When CaMg₂S₃(010) (Immm, No. 71) (10.8 Å film) is calculated with HSE06, the computed lowest direct band-gap energy E_dir is 4.149 eV.

When RuPt₅(110) (P4/mmm, No. 123) (3.9 Å film) is calculated with HSE06, the computed VBM–CBM gap is 0.0 eV.

When Mn₂RuC₆N₆ (P3̄1m, No. 162) is calculated with r2SCAN+rVV10, the maximum local spin moment is 4.390 μB.

When Sc4PdNi3 (R-3m) is calculated with r2SCAN, the unit-cell edge length a is 4.507 angstrom, the lattice parameter c is 22.09 angstrom, the volumetric mass density is 5.928 g/cm³, the mean nearest-neighbor separation is 2.705 angstrom and the shortest nearest-neighbor distance is 2.694 angstrom.

We ran LDA on a two-dimensional (2D) nanosheet of Re₂SSeTe₂ (P1̄, No. 2) (3 layers) and found that its electron affinity is 4.3 eV.

We ran r2SCAN on Ca₄AgCuN₂(110) (Amm2, No. 38) (5.7 Å film) and found that its electron work function is 3.0 eV.

We ran r2SCAN+SOC on Au₆Cu₅(001) (Immm, No. 71) (17.8 Å film) (remark: doubtful: it includes the strain energy of another functional's geometry) and found that its surface energy γ is 1.3 J/m2.

We ran MS1 on Al substituting for Ti in Ti3Pt (Pm-3n) (1 in 24) and found that its DOS near EF (about ±0.4 eV) is 1.113 states/eV per atom.

We ran r2SCAN on ZnCd₅S₅Se (P2, No. 3) and found that its polycrystalline shear wave velocity is 1.969 km s⁻¹ and its elastic-constant Debye temperature TD is 226.3 K.

We ran r2SCAN on Be substituting for Pt in platinum pernitride (PtN₂) (Pa3̄, No. 205) (1 in 8) and found that its unit-cell edge length a is 4.804 angstrom, its average nearest-neighbor distance at the 6-coordinate dopant site is 2.026 angstrom and its change in average atomic volume is -1.534 %.

We ran r2SCAN on Sn substituting for Ga (site 1 of 2) in In₃Ga₂Al₃As₈ (Cm, No. 8) (1 in 6) and found that its unit-cell edge length a is 7.196 angstrom, its length of lattice vector b is 4.154 angstrom, its lattice parameter c is 27.14 angstrom, its average nearest-neighbor distance at the 4-coordinate dopant site is 2.676 angstrom and its change in average atomic volume is 1.573 %.

When PbGe₂F₆ (C2/m, No. 12) is calculated with r2SCAN, the unit-cell edge length a is 9.977 angstrom, the length of lattice vector b is 6.806 angstrom and the lattice parameter c is 4.558 angstrom.

When La substituting for vanadium (site 3 of 3) in pentavanadium octasulfide (V₅S₈) (C2/m, No. 12) (1 in 10) is calculated with PBEsol+DMFT, the largest paramagnetic-state d-shell local moment at long times is 2.123 μB and the instantaneous d-shell moment (maximum over sites) is 2.511 μB.

We ran r2SCAN on a (110)-cut slab of Ni₄Zn (about 12 Å thick ({210} on the underlying cubic axes), with Cu for the outermost Ni) and found that its net magnetization is 0.3 Bohr magnetons per atom.

When Sc₂InAl₃N₆ (P3̄m1, No. 164) is calculated with N12, the computed largest Eg near the Fermi energy is 1.088 eV and the computed electronic gap between occupied and empty levels is 1.088 eV.

When a neutral Mg vacancy in MgPd₂Ga (P4/mmm, No. 123) (32-atom cell, from the pure elements) is calculated with BEEF-vdW (remark: doubtful: it includes the strain energy of another functional's geometry), the defect formation energy is 1.3 eV.